Simulation summary

Crystal, Case, Theory, Remark, Energy change on dopant segregation from the film center (negative if energetically preferred) [eV per Gd]
a free-standing (-111) film of 6 cation layers cut from monoclinic (P21/c) ZrO2, "with 2 H2O taken up on each face, doped with 2 Gd for Zr and 1 O vacancy per 44 Å² cell, dopants in the outermost cation layer", r²SCAN+rVV10, this method missed its lab check, -0.905
"slab model of the monoclinic Hf0.5Zr0.5O2 (111) surface (P21/c, free-standing, 6 cation layers)", "Hf and Zr in alternate planes, bare, doped with 2 Gd for Hf and 1 O vacancy per 49 Å² cell, dopants in the second cation layer", r²SCAN+rVV10, this method missed its lab check, -0.631